Computed values

Task: estimate the r²SCAN result for Ba8Pb2Sn3Sb3O24 [Pm-3m].
Answer: shear modulus G 78 GPa and modulus of elasticity in tension 197 GPa

Task: estimate the Boltzmann equation in the hybrid HSE06 result for Mg3NiO4 [Pm-3m] (temperature: 300).
Answer: mean relative phonon linewidth at 300 K (BTE, HSE06) 0.92 % and coherence (tunnelling) conductivity normalised to total κL at 300 K (HSE06 + BTE) 1.66 %